wurtzite-type Al0.67Sc0.33N with gallium substituted on 16.7% of the cation sites, (0001) film at -3% biaxial strain, one quasi-random Al24Sc16Ga8N48 cell, lowest unconstrained path found for polarization reversal in 48 formula units
functional: DFT (PBEsol)
remark: not checked against measurements
switching barrier: 76.7 meV per formula unit